Computed values

Formula  Symmetry  Theory  net magnetic moment μ [μB/atom]
Li₆Fe₅O₁₂  C2  r²SCAN+U  0.5
Ni₈Zn  I4/mmm  r2SCAN  0.5
MoPt₁₂Zn₃  P4/mmm  r2SCAN  0.0
GdAt₃  R-3  r²SCAN+rVV10  0.0
Rb₃LiTc₂O₈  P-3m1  r2SCAN  0.0
Mg₃NiIr₂  Cmmm  r2SCAN  0.0
Sr₂HfNbO₆  C2/m  r2SCAN  0.0
FePd₂Pt₃  Cmmm  r2SCAN  0.9
Fr₂CrH₄F₁₀  P2₁/c  r²SCAN+U  0.1
Ag5CuCl8  I-4  r²SCAN+rVV10  0.1
SrCuHg2F8  P-1  r2SCAN  0.1
Pu₂PCl₂  R-3m  r²SCAN+rVV10  0.0
NpPuO₆Br₂  C2/m  r2SCAN  0.2
ordered Mn₂Se₂.₅S₀.₅  C2/m  r2SCAN  1.6
Cs₃TlMn₂Cl₉  P-3m1  r²SCAN+U+rVV10  0.0
MnCu₃Au₂  Fddd  r2SCAN  0.0
hexavanadium tridecaoxide  Fmmm  r²SCAN+U  0.0
GaUF₆  Fm-3m  r²SCAN+U  0.0
AgNi₅Se₈  F-43m  r2SCAN  0.1
Ba₇Au₂In₂  Cmmm  r2SCAN  0.0
La₃Ir  Cmcm  r2SCAN  0.1
NaCaVF₆  P4₂nm  r²SCAN+U  0.2
CrTiSe4  P2/m  r²SCAN+rVV10  0.4
Sr₅Mn₄O₁₀(CO₃)  Pm  r²SCAN+U  0.0
TiNb₃(PO₄)₆  P1  r²SCAN+U  0.0
BaIrF6  R-3m  r2SCAN  0.1
Nb₂Mn₁₂P₇  P-6  r2SCAN  0.0
NiPt₁₂Zn₃  P4/mmm  r2SCAN  0.0
Ca2ThPuN4  P2/m  r2SCAN  0.0
Mn₂Pt₆Zn  P4₂/mnm  r2SCAN  0.0
C₁₅H₁₆Br₂Cl₂O₄V  P2/c  r²SCAN+rVV10  0.0
Rb₃LiCr₂Br₉  P-3m1  r²SCAN+U+rVV10  0.5